DFT results

Compound  Space group  System  Functional  Remark  Result
isolated slab of 10 cation layers cleaved from bulk rutile TiO2 (P42/mnm) along the (001) plane  -  bare surfaces  r2SCAN on r2SCAN+rVV10 geometries  not checked against measurements; these methods wrongly put other TiO2 phases below rutile  energy relative to bulk rutile (P42/mnm) 376.3 meV per cation
H-passivated Si(100)-2×1 surface made up of H–Si–Si–H dimers  -  band of the bend of SiH bonded to three Si (2 modes per cell) at the reacting site before the step Si-H* + HfCl4 → Si-HfCl3* + HCl, 1.2 nm² surface cell  rev-vdW-DF2  -  intensity-weighted centroid of the harmonic frequencies 592 cm⁻¹
Cu_2/β-Si3N4(10-10) with surface NH2 and NH densities of 4.5 and 4.5 nm⁻², respectively  -  most stable horizontal arrangement  r2SCAN+rVV10  may include a change of the surface itself  closest Cu···Cu contact within the cluster 2.35 angstrom; shortest distance to a surface N atom 2.11 angstrom; Σq_Bader over the cluster atoms -0.03 e; m_s of the cluster (Hirshfeld, net) 0.0 Bohr magnetons; adhesion energy relative to the free cluster frozen in its supported geometry (positive = bound) 2.34 eV
wurtzite Al0.75Sc0.25N containing 8.33 at.% gallium relative to total cations  -  (0001) film, biaxial strain ε = +3%, one quasi-random cation arrangement in an Al32Sc12Ga4N48 cell  r2SCAN+rVV10  -  cell volume normalized per cation site 23.18 Å^3; lattice parameter ratio c/a 1.463; average internal parameter u 0.4054; mean in-plane stress (tensile positive) 9.1 GPa
gas-phase reaction Mo((CH3)3CN)2Cl2 → Mo((CH3)3CN)(NH)Cl2 + CH3C(CH2)CH3  -  -  RPBE//PBE0-D3(BJ)  not checked against measurements  heat of reaction, ΔH, at 298 K 51.8 kJ mol⁻¹
gas-phase dissociative ionization e⁻ + InH(OEt) → InH⁺ + OEt + 2 e⁻  -  -  CCSD(T)//ωB97X-D3(BJ)  not checked against measurements; a structure keeps a stray imaginary mode  thermochemical threshold at 0 K 9.87 eV
gaseous HfCpF  -  name: (cyclopentadienyl)fluorohafnium  B2GP-PLYP-D3(BJ)//ωB97X-D3(BJ)  not checked against measurements  adiabatic ionisation energy 6.44 eV; E(neutral) − E(anion) with both at the neutral equilibrium geometry 0.59 eV; adiabatic EA 0.62 eV; VDE (anion) 0.65 eV
amorphous InGaZnO4 with a low mass density of 4.75 g cm⁻³  -  Zn atom (bonded to 4 O at 1.89 to 2.19 Å), pristine, quenched model 3  r2SCAN with semicore states  such values missed their lab check; a learned potential made the glass  ⁶⁷Zn C_Q 39.3 MHz
vacancy-compensated Sc-doped Hf0.5Zr0.5O2 (monoclinic, P21/c) with 6.25% Sc on cation sites and 1.56% vacancies on O sites  -  lattice-matched to the polar phase's (001) plane under +1% biaxial strain, own minimum-energy orientation, cation disorder from a single Hf15Zr15Sc2O63 SQS  LDA  not checked against measurements  ΔE vs. polar Pca21 film -43.5 meV per formula unit
P21/c-ZrO2  -  epitaxially strained to the (101) plane of the polar phase at -1% biaxial strain, in its own lowest-energy orientation  r2SCAN  not checked against measurements; the monoclinic phase is strongly distorted  mean static relative permittivity at constant strain 38.6; static permittivity normal to the film (at fixed strain, with its long axis at about 45° to the film's normal, its twofold axis in the film's plane and the normal within its acute angle) 31.0; average ion-clamped dielectric constant ε_∞ 4.84; minimum principal static dielectric constant (clamped, constant strain) 17.6; intermediate principal static dielectric constant (strain-clamped) 29.0; highest principal component of the static clamped-strain permittivity 69.1
Ti(cyclo[CCHCHCHCHCH]) adsorbed on N/Ti-terminated TiN(100)  -  -  rev-vdW-DF2  -  d_min(Ti–N), adsorbate Ti to surface N 1.97 angstrom; shortest adsorbate-surface Ti-Ti bond length 2.92 angstrom; d_min(C–Ti), adsorbate C to surface Ti 2.18 angstrom; longest intra-adsorbate Ti-C bond length 2.37 angstrom; max. C-C bond length (adsorbate) 1.46 angstrom
perovskite SrTiO3:In,Nb (1 In_Ti + 1 Nb_Ti per 4 f.u.)  -  minimum-energy configuration among those examined, symmetry P1, at zero applied stress  HSE06 on r2SCAN+rVV10 geometries  not checked against measurements  calculated band gap E_g 3.9 eV
LuNiC2  Amm2  r2SCAN structure, axes a < b < c  r2SCAN+SOC  the lattice has imaginary phonons at 295 K in one or more functionals  G/A (ballistic) across (111) 0.433 ×10¹⁵ S/m²
Ti on Zn's site with added H near the interface of amorphous Al2O3 on amorphous InGaZn4O7  -  2.3 Å into the amorphous InGaZn4O7 from interface 1  HISS  one site in one model; a metastable level in HSE06; the glass itself may hold the carrier; includes a wider rearrangement of the stack; a lower state of another sort isn't counted; the same calculation in HSE06 missed its lab check  (+2/+1) charge transition level above the a-InGaZn4O7 VBM 3.38 eV
substitutional P at the Ti site 5.1 Å below the Si/Ti-terminated TiSi(210) surface  -  axes b < c < a, P relaxes off the site  RPBE on rescaled rev-vdW-DF2 geometries  the same calculation in rev-vdW-DF2 missed its lab check on pure metals  P-on-Ti defect formation energy E_f (chemical potentials: gas-phase PH3 − 3/2 H2 for P, elemental solid for Ti) 3.59 eV
InP:Se (F-43m, N_Se = 6.1×10²⁰ cm⁻³, 3.12% of P sites)  -  periodic dopant array, charge state q = 0, cell fixed to the undoped r2SCAN+rVV10 lattice, no SOC  TASK on r2SCAN geometries  the same calculation in HSE06 missed its lab check  calculated Δ(E_C − E_V) of the pristine host with the same density n of jellium-compensated electrons -0.022 eV